trigonal Zr2In9 (P-3m1, #164) was studied in HSE03, where its DOS within ~0.4 eV of EF equals 0.393 states/eV per atom.
Within GGA-PBEsol, Mn substituting for Ti in MoSi2-type Ti2Pd (I4/mmm) (1 in 18) is found to have a DOS within ~0.4 eV of EF of 0.854 states/eV per atom, a DOS spin polarization near EF of 5.70 % and a highest spin moment of any atom of 2.957 μB.
Ga replacing Ge (Ga(Ge)) (4-fold site) in orthorhombic Ca2Pd4SnGe3 (C222, #21) (on 1 of 9 sublattice sites) was studied in r2SCAN meta-GGA, where its DOS within ~0.4 eV of EF equals 0.437 states/eV per atom.
tetragonal Ta2WAl (P4/mmm, #123) was studied in HSE06 hybrid DFT, where its DOS within ~0.4 eV of EF equals 0.414 states/eV per atom, its shear modulus (VRH average) equals 100.5 GPa, its Young's modulus (Voigt–Reuss–Hill average) equals 260.2 GPa, its elastic tensor component C11 equals 299.2 GPa, its elastic tensor component C12 equals 178.6 GPa and its elastic tensor component C13 equals 147.3 GPa.
Within DFT-LDA, a neutral Zr vacancy in a sheet of Zr2TaSe6 (36-atom cell) is found to have a DOS within ~0.4 eV of EF of 0.177 states/eV per atom.
Mg3Au2Zn4 (C2/m) was studied in GGA-PBEsol, where its DOS within ~0.4 eV of EF equals 0.302 states/eV per atom.
Within LDA (VWN), tetragonal HfUN2 (P4/mmm, #123) is found to have a DOS within ~0.4 eV of EF of 0.894 states/eV per atom.
Within BEEF-vdW, Ca2Mg3Zn (R-3m) is found to have a DOS within ~0.4 eV of EF of 0.660 states/eV per atom.
Within GGA-PBEsol, Co substituting for W in D019 WIr3 (P63/mmc) (1 in 6) is found to have a DOS within ~0.4 eV of EF of 0.619 states/eV per atom, a DOS spin polarization near EF of -10.93 %, a total spin magnetic moment of the cell of 3.249 μB and a highest spin moment of any atom of 2.019 μB.
Within MS2, SnTe2 (P-3m1) is found to have a DOS within ~0.4 eV of EF of 0.537 states/eV per atom.
Within r2SCAN meta-GGA, orthorhombic Y4TeS3 (Cmmm, #65) is found to have a DOS within ~0.4 eV of EF of 0.368 states/eV per atom.
Within TM, Fe substituting for Mo (site 2 of 2) in Mo3Ru5 (P-6m2) (8.33% Fe) is found to have a DOS within ~0.4 eV of EF of 0.954 states/eV per atom.
Within r2SCAN+rVV10, Bi replacing S (Bi(S)) (site 4 of 4) in hexagonal Ta2WVS8 (P-6m2, #187) (on 1 of 24 sublattice sites) is found to have a DOS within ~0.4 eV of EF of 0.448 states/eV per atom, a DOS spin polarization near EF of -6.60 % and a highest spin moment of any atom of 1.015 μB.
Bi replacing Fe (Bi(Fe)) in cubic Fe3Ge (Pm-3m, #221) (4.17% Bi doping) was studied in MS-B86bl, where its DOS within ~0.4 eV of EF equals 0.609 states/eV per atom, its DOS spin polarization near EF equals -13.84 %, its total spin magnetic moment of the cell equals 58.21 μB and its highest spin moment of any atom equals 2.660 μB.
Ag replacing Au (Ag(Au)) (8-fold site) in monoclinic Sr3Au3Al2 (P2_1/m, #11) (on 1 of 12 sublattice sites) was studied in GGA-PBEsol, where its DOS within ~0.4 eV of EF equals 0.592 states/eV per atom.
tetragonal SnGe2 (I4_1/amd, #141) was studied in r2SCAN+rVV10, where its DOS within ~0.4 eV of EF equals 0.059 states/eV per atom.
Within BEEF-vdW, W replacing Ti (W(Ti)) (14-fold site) in tetragonal Ti2Pt2Cu2InAl (P-4m2, #115) (on 1 of 8 sublattice sites) (remark: doubtful) is found to have a DOS within ~0.4 eV of EF of 0.439 states/eV per atom.
γ-TiAl was studied in r2SCAN meta-GGA, where its DOS within ~0.4 eV of EF equals 0.808 states/eV per atom.
Neutral interstitial Cu (Cu(i)) in monoclinic Li2ScMnS4 (P2/m, #10) (calculated in a cell of 32 atoms) was studied in HSE06 hybrid DFT, where its DOS within ~0.4 eV of EF equals 0.149 states/eV per atom, its DOS spin polarization near EF equals 99.70 %, its total spin magnetic moment of the cell equals 17 μB and its highest spin moment of any atom equals 4.333 μB.
Within r2SCAN meta-GGA, Si8C2Sn5Ge (Amm2) is found to have a DOS within ~0.4 eV of EF of 0.156 states/eV per atom.
Within HSE06 hybrid DFT, monoclinic BaSb3 (C2/m, #12) is found to have a DOS within ~0.4 eV of EF of 0.107 states/eV per atom.
Within HSE12s, neutral interstitial C (C(i)) in rhombohedral Y3N2 (R-3m, #166) (calculated in a cell of 35 atoms) is found to have a DOS within ~0.4 eV of EF of 0.425 states/eV per atom.
Ni replacing Pt (Ni(Pt)) (next to 12 Pt) in cubic Pt7Sn (Fm-3m, #225) (on 1 of 28 sublattice sites) was studied in HSE06 hybrid DFT, where its DOS within ~0.4 eV of EF equals 0.609 states/eV per atom, its DOS spin polarization near EF equals -20.91 % and its highest spin moment of any atom equals 1.452 μB.
Co replacing Pd (Co(Pd)) in cubic SrPd4In (F-43m, #216) (on 1 of 16 sublattice sites) was studied in DFT-LDA, where its DOS within ~0.4 eV of EF equals 0.563 states/eV per atom, its DOS spin polarization near EF equals -26.54 %, its total spin magnetic moment of the cell equals 2.237 μB and its highest spin moment of any atom equals 1.721 μB.
Within TM, a neutral Ti-on-Nb antisite in Ti4NbCN4 (I4/mmm) (50-atom cell) is found to have a DOS within ~0.4 eV of EF of 0.415 states/eV per atom.
Within OFR2, Zn replacing Au (Zn(Au)) in tetragonal Au2AgIn2Sn (P-4m2, #115) (on 1 of 8 sublattice sites) is found to have a DOS within ~0.4 eV of EF of 0.354 states/eV per atom.
Within GGA-PBEsol, Br replacing Te (Br(Te)) (site 2 of 2) in rhombohedral KZrTe2 (R3m, #160) (on 1 of 14 sublattice sites) (remark: doubtful: the cells may differ in a second way, such as a distortion that only some of them made, so their differences needn't come from the stated change) is found to have a DOS within ~0.4 eV of EF of 0.448 states/eV per atom.
Within rVV10, trigonal YSb4Te7 (P-3m1, #164) is found to have a DOS within ~0.4 eV of EF of 0.429 states/eV per atom.
monoclinic TaWV2C4 (P2/m, #10) was studied in HSE06 hybrid DFT, where its DOS within ~0.4 eV of EF equals 0.375 states/eV per atom.
Au replacing Fe (Au(Fe)) in L21 FeCo2Ga (on 1 of 8 sublattice sites) was studied in TM, where its DOS within ~0.4 eV of EF equals 0.426 states/eV per atom, its DOS spin polarization near EF equals -4.11 % and its highest spin moment of any atom equals 2.765 μB.
orthorhombic Ca2RhIr3Sn4 (C222, #21) was studied in BEEF-vdW, where its DOS within ~0.4 eV of EF equals 0.506 states/eV per atom.
Within r2SCAN meta-GGA, tetragonal YRhInGa4 (P4/mmm, #123) is found to have a DOS within ~0.4 eV of EF of 0.276 states/eV per atom.